First-principles data

Al5Sb3Te3 (Pmm2), at 300 K; r2SCAN+rVV10; lattice thermal conductivity κL: 8.2 W m⁻¹ K⁻¹; isotopically pure lattice thermal conductivity: 8.6 W m⁻¹ K⁻¹; lattice thermal conductivity κL for 100 nm grains: 4.7 W m⁻¹ K⁻¹; lattice thermal diffusivity: 6.6 mm²/s; isochoric volumetric heat capacity: 1.24 MJ/(m³ K); Cv-weighted anharmonic phonon linewidth as % of frequency: 0.47
O8ScV2Y (I-4m2), at 300 K; r²SCAN; κL,a: 2.7 W m⁻¹ K⁻¹; b-axis lattice thermal conductivity: 2.7 W m⁻¹ K⁻¹; phonon thermal conductivity parallel to c: 3.2 W m⁻¹ K⁻¹
F6MgZn2 (P4_2/mnm), valence-band holes; r2SCAN + SOC; S at carrier concentration 1e+18 cm⁻³ and T = 600 K: 838 μV/K; S at carrier concentration 1e+19 cm⁻³ and T = 600 K: 640 μV/K; S at carrier concentration 1e+20 cm⁻³ and T = 600 K: 442 μV/K; S at carrier concentration 1e+21 cm⁻³ and T = 600 K: 244 μV/K
Co3Cs4F10 (P-1), at 300 K; r2SCAN+U; κL,a: 0.86 W m⁻¹ K⁻¹; b-axis lattice thermal conductivity: 0.62 W m⁻¹ K⁻¹; phonon thermal conductivity parallel to c: 0.81 W m⁻¹ K⁻¹